Within PBEsol with spin–orbit coupling, tetragonal ZrSnTe (space group P4/nmm) is found to have an unscreened plasma energy ħω_pl of 2.1 eV, a root-mean-square Fermi velocity of 0.43 ×10⁶ m/s, a logarithmic average phonon frequency ω_log of 15 meV, an Allen–Dynes root-mean-square phonon frequency ω2 of 17 meV, an Eliashberg function moment 2∫ω α²F(ω) dω of 41 meV² and a λ-weighted median phonon energy of 16 meV.
Within PBEsol with spin–orbit coupling, tetragonal CaLa4Te5 (space group I4/mmm) is found to have an unscreened plasma energy ħω_pl of 4.0 eV, a root-mean-square Fermi velocity of 0.56 ×10⁶ m/s, a logarithmic average phonon frequency ω_log of 9.4 meV, an Allen–Dynes root-mean-square phonon frequency ω2 of 11 meV, an Eliashberg function moment 2∫ω α²F(ω) dω of 47 meV² and a λ-weighted median phonon energy of 9.7 meV.
hexagonal YPt2In (space group P6_3/mmc) was studied in r2SCAN, where its unscreened plasma energy ħω_pl equals 4.8 eV, its root-mean-square Fermi velocity equals 0.54 ×10⁶ m/s, its total DOS at the Fermi level (both spins) equals 0.60 per eV per atom, its electron–phonon coupling constant λ equals 0.44, its transport e-ph coupling strength (λtr) equals 0.46 and its phonon energy ħω where cumulative λtr(ω) reaches λtr/2 equals 10 meV.
Within PBEsol with spin–orbit coupling, L21 YAu2In is found to have an unscreened plasma energy ħω_pl of 6.1 eV, a root-mean-square Fermi velocity of 0.83 ×10⁶ m/s, a logarithmic average phonon frequency ω_log of 5.1 meV, an Allen–Dynes root-mean-square phonon frequency ω2 of 8.2 meV, an Eliashberg function moment 2∫ω α²F(ω) dω of 54 meV² and a λ-weighted median phonon energy of 4.4 meV.